Computed values

With linear response in r²SCAN, we obtain for trigonal Sc₅O₄ in P3̄m1, no. 164 a λ of 0.84.
Calculations on rhombohedral Be (beryllium) in R3̄m, no. 166 (spin-orbit: if heavy) with linear response in r²SCAN yield a λ of 0.15. Experimentally, Be (P63/mmc) has an electron–phonon coupling constant of 0.23 (by McMillan's formula, from Tc and Debye temperature, mu* = 0.1).
Calculations on ScNb5C6 in P4/mmm (spin-orbit: if heavy) with linear response in r²SCAN yield a λ of 0.96.
With linear response in r²SCAN, we obtain for hexagonal Tc₄ZrSc in P6₃mc, no. 186 (spin-orbit: if heavy) a λ of 1.20.
With linear response in r²SCAN, we obtain for hexagonal Mo₂Ti₂CN₃ in P6₃/mmc, no. 194 (spin-orbit: if heavy) a λ of 0.44.
With linear response in r²SCAN, we obtain for monoclinic Mo₅C₂ in C2/c, no. 15 a λ of 0.88.
With linear response in r²SCAN, we obtain for monoclinic TiSc₅N₆ in C2/m, no. 12 a λ of 0.25.
Calculations on orthorhombic Ru₂YHoB₄ in Amm2, no. 38 with linear response in r²SCAN yield a λ of 0.89.